surface reaction CH₃C(CH₂)CC(CH₂)CH₃_ads → CH₃C(CH)CC(CH₂)CH₃_ads + H_ads on single-crystal Ru(101̄1)
functional: r²SCAN+rVV10//rev-vdW-DF2
remark: the same calculation in rev-vdW-DF2 missed its lab check
activation barrier from the adsorbed reactant: 0.24 eV